Computed values

According to r²SCAN+rVV10, PbGe3S4 [Pm] has a nearest-neighbour Ge–S distance of 2.37 Å and a nearest-neighbour Pb–S distance of 2.75 Å.
According to r²SCAN+rVV10, C10H10BiBr5N2 [P-1] has a nearest-neighbour N–H distance of 1.03 Å, a nearest-neighbour H–C distance of 1.08 Å, a shortest C–C bond length of 1.37 Å, a nearest-neighbour H–Br distance of 2.60 Å and a nearest-neighbour Bi–Br distance of 2.75 Å.
According to r²SCAN+rVV10, GdScSb [P4/nmm] has a nearest-neighbour Sc–Sb distance of 3.03 Å and a nearest-neighbour Gd–Sb distance of 3.17 Å.
According to r2SCAN, Zr3N [Cmme] has a nearest-neighbour Zr–N distance of 2.24 Å and a shortest Zr–Zr bond length of 3.12 Å.
According to r2SCAN, CaNi2Si [Pmmn] has a nearest-neighbour Ni–Si distance of 2.31 Å and a nearest-neighbour Ca–Ni distance of 2.87 Å.
According to r²SCAN+rVV10, CsRbNpS3 [C2/c] has a nearest-neighbour Np–S distance of 2.52 Å, a nearest-neighbour Rb–S distance of 3.15 Å and a nearest-neighbour Cs–S distance of 3.68 Å.
According to r²SCAN+rVV10, PoS2 [C2/m] has a shortest S–S bond length of 2.09 Å and a nearest-neighbour Po–S distance of 2.78 Å.
According to r2SCAN, VFeCo2 [P4/mmm] has a nearest-neighbour Fe–Co distance of 2.51 Å and a nearest-neighbour V–Co distance of 2.51 Å.
According to r²SCAN+U, KCdNpBr6 [P-31c] has a nearest-neighbour Cd–Br distance of 2.80 Å, a nearest-neighbour Np–Br distance of 2.92 Å and a nearest-neighbour K–Br distance of 3.31 Å.
According to r²SCAN+rVV10, Na2AgYBr6 [R3] has a nearest-neighbour Y–Br distance of 2.78 Å, a nearest-neighbour Ag–Br distance of 2.80 Å and a nearest-neighbour Na–Br distance of 2.88 Å.
According to r2SCAN, CoIr [R-3m] has a nearest-neighbour Co–Ir distance of 2.60 Å.
According to r2SCAN, LaYIrGa [Amm2] has a nearest-neighbour Ir–Ga distance of 2.60 Å, a nearest-neighbour La–Ir distance of 2.81 Å and a nearest-neighbour Y–Ga distance of 2.95 Å.
At the r2SCAN level, Tl4MnPu3O12 [Im-3m] shows a nearest-neighbour Pu–O distance of 1.97 Å, a nearest-neighbour Mn–O distance of 2.26 Å and a nearest-neighbour Tl–O distance of 3.00 Å.
At the r²SCAN+U+rVV10 level, Cr(SO4)2 [C2/m] shows a nearest-neighbour S–O distance of 1.42 Å and a nearest-neighbour Cr–O distance of 1.91 Å.
According to r2SCAN, HfZrRhPd [F-43m] has a nearest-neighbour Hf–Pd distance of 2.85 Å, a nearest-neighbour Hf–Rh distance of 2.85 Å and a nearest-neighbour Zr–Rh distance of 2.85 Å.
According to r²SCAN+rVV10, Y6Si2PTe3 [C2/m] has a nearest-neighbour Y–Si distance of 2.83 Å, a nearest-neighbour Y–P distance of 2.85 Å and a nearest-neighbour Y–Te distance of 3.12 Å.
At the r2SCAN level, Ca2CuAuN [P4/mmm] shows a nearest-neighbour Cu–N distance of 1.87 Å, a nearest-neighbour Ca–N distance of 2.48 Å and a nearest-neighbour Ca–Au distance of 3.10 Å.
According to r²SCAN+rVV10, Rb2MnU2S6 [C2/m] has a nearest-neighbour Mn–S distance of 2.62 Å, a nearest-neighbour U–S distance of 2.70 Å and a nearest-neighbour Rb–S distance of 3.30 Å.
At the r2SCAN level, Ba2PtAg3 [Fmmm] shows a nearest-neighbour Pt–Ag distance of 2.73 Å, a nearest-neighbour Ba–Pt distance of 3.42 Å and a nearest-neighbour Ba–Ag distance of 3.48 Å.
At the r2SCAN level, VMoNi2 [P4/mmm] shows a shortest Ni–Ni bond length of 2.55 Å and a nearest-neighbour V–Mo distance of 2.55 Å.
At the r2SCAN level, Eu3UO6 [R-3] shows a nearest-neighbour U–O distance of 2.16 Å and a nearest-neighbour Eu–O distance of 2.37 Å.
At the r²SCAN+rVV10 level, RbCrSnTe3 [P2_1/m] shows a nearest-neighbour Cr–Te distance of 2.71 Å, a nearest-neighbour Sn–Te distance of 2.82 Å and a nearest-neighbour Rb–Te distance of 3.61 Å.
According to r²SCAN+rVV10, Ta3Se2S4 [P3m1] has a nearest-neighbour Ta–S distance of 2.48 Å and a nearest-neighbour Ta–Se distance of 2.58 Å.
At the r2SCAN level, Sc4IrPt2 [R-3m] shows a nearest-neighbour Sc–Pt distance of 2.78 Å and a nearest-neighbour Sc–Ir distance of 2.80 Å.
At the r2SCAN level, Na2HoErS4 [P2/m] shows a nearest-neighbour Er–S distance of 2.72 Å, a nearest-neighbour Ho–S distance of 2.73 Å and a nearest-neighbour Na–S distance of 2.90 Å.
At the r2SCAN level, Li2AlRhO4 [C2/m] shows a nearest-neighbour Al–O distance of 1.91 Å, a nearest-neighbour Rh–O distance of 2.05 Å and a nearest-neighbour Li–O distance of 2.10 Å.
According to r²SCAN+rVV10, PbCl3F4 [P-1] has a nearest-neighbour Pb–F distance of 1.98 Å and a shortest Cl–Cl bond length of 2.00 Å.
At the r²SCAN+rVV10 level, KTl3Br6 [P2_1/c] shows a nearest-neighbour Tl–Br distance of 2.75 Å and a nearest-neighbour K–Br distance of 3.18 Å.
According to r²SCAN+rVV10, CsBePuSe3 [P21/m] has a nearest-neighbour Be–Se distance of 2.18 Å, a nearest-neighbour Pu–Se distance of 2.88 Å and a nearest-neighbour Cs–Se distance of 3.59 Å.
According to r2SCAN, Sr6Ga5 [Immm] has a nearest-neighbour Sr–Ga distance of 3.33 Å.
At the r²SCAN+U level, KCeO2 [R-3m] shows a nearest-neighbour Ce–O distance of 2.43 Å and a nearest-neighbour K–O distance of 2.85 Å.
According to r²SCAN+U, NaZnVF6 [P-31c] has a nearest-neighbour V–F distance of 1.95 Å, a nearest-neighbour Zn–F distance of 2.04 Å and a nearest-neighbour Na–F distance of 2.31 Å.